First-principles data

* Sr$_2$SbBr (#141), (101) surface, 5.8 Å film: HSE06 hybrid DFT electron affinity (EA) 1.62 eV
* MgCd$_3$HgTe$_5$ (#8), (010) surface, 6.9 Å film: WC valence band maximum below the vacuum level 5.27 eV
* YTi$_2$Rh$_2$ (#139), (100) surface, 8.4 Å film: r2SCAN meta-GGA calculated energy band gap 0.00 eV
* AgP$_2$VS$_6$ (#13), atomically thin sheet, 1 layer: HSE06+D3(BJ) (remark: not the ground state) electron affinity (EA) 5.08 eV
* NbIr (#123), manganese incorporated on the niobium sublattice, 1 in 16: HSE03 electronic density of states near the Fermi level (within about 0.4 eV) 0.572 states/eV per atom
* TaTi$_3$Cu$_3$ (#183): r2SCAN+SOC heat of formation -0.04 eV atom⁻¹
* K5LiSbAs (R3m): DFT (PBEsol) arithmetic mean of the Voigt and Reuss shear moduli 5.61 GPa, aggregate Young's modulus Y (VRH) 14.94 GPa, mixing energy relative to K$_5$LiSb$_2$ and K$_5$LiAs$_2$ in the R$\bar{3}$m structure 2.948 meV per atom, ν$_{VRH}$ 0.332, maximum zone-centre phonon frequency ω$_{max}$ of the modelled cell 472.3 cm^-1
* Tl$_2$SeI$_4$ (#139): HSE06 hybrid DFT volume 43.6 Å³ per atom